Simulation summary

beta-GaN(110) (slab thickness = 11.0 Å) was studied in PBEsol+D3(BJ), where its ionization energy equals 5.64 eV. Experimentally, GaN (P63mc) has an ionisation energy of 7.5 eV (p-type; sum of electron affinity and band gap).
Within r2SCAN meta-GGA, a (100)-oriented film of Ga2O3 (roughly 12 Å in thickness, outermost Ga sites occupied by In) is found to have an ionization energy of 6.85 eV.
The (11-20) surface of In5N2P3 (R3m) (3.9 Å film) was studied in r2SCAN meta-GGA, where its ionization energy equals 5.61 eV.
The (110) surface of YAl2N3 (Cmc21) (5.0 Å film) was studied in HSE06@PBE, where its ionization energy equals 4.22 eV.
Within rSCAN, GaInSc2O6(10-10) (P-3m1) (slab thickness = 11.7 Å) is found to have an ionization energy of 5.67 eV.
Tl3AsSe2S(010) (Cm) (slab thickness = 9.6 Å) was studied in DFT (PBE), where its ionization energy equals 4.64 eV.
Within DFT (PBE), the (110) surface of SnGe (F-43m) (4.4 Å film, hydrogen-capped) is found to have an ionization energy of 4.94 eV.
tetragonal SiS2(110) (slab thickness = 13.6 Å) was studied in DFT (PBE), where its ionization energy equals 6.73 eV.
Within HSE06@PBE, Zn2MgCd3O6(10-10) (P31m) (slab thickness = 15.2 Å) is found to have an ionization energy of 6.89 eV.
Within PBEsol+D3(BJ), a nanosheet of Ga4In2Se3S3 (remark: doubtful) is found to have an ionization energy of 6.04 eV.
Within DFT (PBE), ZnCdSe2(11-20) (P3m1) (slab thickness = 10.5 Å) is found to have an ionization energy of 5.73 eV.
Within HSE03, TlSe(101) (I4/mcm) (slab thickness = 5.2 Å) (remark: doubtful: the cells may differ in a second way, such as a distortion that only some of them made, so their differences needn't come from the stated change) is found to have an ionization energy of 5.32 eV.
Within r2SCAN meta-GGA, a sheet of WTeSe (remark: doubtful) is found to have an ionization energy of 4.58 eV.
rutile MgF2(110) (P42/mnm) (slab thickness = 9.8 Å) was studied in DFT (PBEsol), where its ionization energy equals 8.77 eV.
The (10-10) surface of R8 Si (R-3) (6.1 Å film, hydrogen-capped) was studied in DFT (PBE), where its ionization energy equals 5.05 eV.
MoO2(001) (Fd-3m) (slab thickness = 8.1 Å) was studied in r2SCAN meta-GGA, where its ionization energy equals 4.40 eV.
Within r2SCAN+rVV10, SiGe(100) (Iba2) (film thickness: 13.5 Å, termination: H) is found to have an ionization energy of 4.25 eV.
Within HSE06@PBE, Y2Si3N4O3(100) (P-421m) (slab thickness = 7.6 Å) is found to have an ionization energy of 5.16 eV.
chalcopyrite AlCuS2(110) (slab thickness = 7.6 Å) was studied in DFT (PBE), where its ionization energy equals 5.53 eV.
The (0001) surface of α-quartz SiO2 (P3221) (10.9 Å film) was studied in PBEsol+D3, where its ionization energy equals 8.44 eV. In experiments on SiO2 (amorphous), the ionisation energy is 9.4 eV.
The (100) surface of ZrTiO4 (C2) (9.7 Å film) was studied in DFT (PBEsol), where its ionization energy equals 7.59 eV.
Within HSE06@PBE, a nanosheet of Mo3Se5S (remark: doubtful) is found to have an ionization energy of 5.61 eV.
hexagonal Na3Sb(0001) (slab thickness = 14.3 Å) was studied in DFT (PBEsol), where its ionization energy equals 2.84 eV. In experiments on Na3Sb (P63/mmc), the ionisation energy is 3.1 eV (film, photoelectric threshold energy, photoemission threshold).
A nanosheet of TiZr3Se8 (Pmm2) (1L) was studied in PBE+D3(BJ) (remark: doubtful), where its ionization energy equals 5.60 eV.